When a (11-20) slab of InAlSb2 (indium aluminum antimonide) (#160) (InAlSb2 termination above InAlSb2) is calculated with r2SCAN+rVV10, the perpendicular relaxation of the outermost indium atoms away from the slab's central plane is -0.45 Å and the perpendicular relaxation of the outermost aluminum atoms away from the slab's central plane is -0.62 Å.
We ran r²SCAN on a (10-11) slab of o-MAX TiMo2AlC2 (Al (out of AlC) termination above Mo, Mo, C (out of AlC), Ti, C, AlC and Mo) and found that its E_vac − EF is 4.2 eV.
We ran r2SCAN with HSE06 band edges on an interstitial H atom in In2Ti2O7 (indium titanium oxide) (#12) and found that its number of unpaired electrons (q = +1) is 0.00, its number of unpaired electrons (q = 0) is 1 and its number of unpaired electrons (q = -1) is 0.00.
We ran r²SCAN on Te at infinite dilution in TiPt8 intermetallic (#139) (remark: it replaces Ti) and found that its solution enthalpy at the solid solubility limit is 1.25 eV and its volume change of the host lattice is 7.3 Å³ per solute atom.
When a neutral Sr vacancy in SrNbF7 (P21/m) (Sr-rich) is calculated with r²SCAN, the formation energy before geometry optimization is 16.13 eV and the change in total magnetic moment is 0.0 μ_B.
When a (112) slab of CaCu2F8 (calcium copper fluoride) (#97) (F termination above 2 F, from the bulk band edges) is calculated with r²SCAN, the valence band maximum below the vacuum level is 9.5 eV.
We ran HSE06 on a Cl-for-O substitution in α-vanadia (#59) (site 4e at 0.25 0.1 0.49) (remark: further charges may be stable) and found that its ε(0/1+) − Ev is 2.15 eV and its Ec − ε(0/1+) is 1.23 eV.
When a (001) slab of natisite-type Na2TiGeO5 (half a plane of Na termination above O, from the bulk band edges) is calculated with r²SCAN, the conduction band minimum below the vacuum level is -0.2 eV.
We ran r2SCAN+rVV10 on Nb2NiSe2S4 (#12) and found that its exfoliation energy normalised by in-plane area is 22.1 meV/Å^2, its energy of exfoliation is 73 meV/atom, its single-layer electronic density of states at the Fermi energy is 0.17 per eV per atom, its VB–CB overlap (monolayer) is 0.52 eV and its Φ_monolayer is 5.71 eV.
When La2Rh2In intermetallic (#127) is calculated with r²SCAN, the dNN(La–Rh) is 2.89 Å and the dNN(Rh–In) is 2.98 Å.
When a random alloy of Ta0.25V1.75O5 (C2/c) is calculated with r²SCAN, the cell volume per atom is 10 Å³/atom.
When a (001) slab of m = 8 monophosphate tungsten bronze W4O10(PO4) (O termination above WO, O, O and W) is calculated with r²SCAN, the E_vac − EF is 6.3 eV.
We ran r²SCAN on Na2BiUO6 (P21/c) and found that its E_form is -2.2 eV per atom.
We ran HSE06 on a C-for-P substitution in o-silicon diphosphide (#55) (site 4h at 0.04 0.88 0.5) and found that its ε(1-/0) − Ev is 0.67 eV and its Ec − ε(1-/0) is 1.20 eV.
We ran r2SCAN with HSE06 band edges on a vacancy on the Zn sublattice in ZnBe3Te4 (zinc beryllium telluride) (#215) (in the growth that favours it most) (remark: further charges may be stable) and found that its formation energy with the Fermi level at midgap is 0.26 eV.
We ran r²SCAN on a (110) slab of Mn3GeC (#140) (Mn termination above Mn2C2) and found that its E_vac − EF is 4.4 eV.